{"formula": "Im-3m Fe (110)/P3121 GaPO4 (10-10) interface", "xc": "r2SCAN+rVV10 with HSE06 band edges", "remark": "this method failed a lab check: a barrier's change between two metals on one substrate", "Ec − EF at the interface [eV]": 0.623, "EF − Ev at the interface [eV]": 6.09}